DFT results

Ti8Si2C3N3 (P-3m1), Sn substituting for Si, Sn doping level: 25% by r²SCAN+SOC => density of states N(E) averaged over approximately EF ± 0.4 eV 0.324 states/eV per atom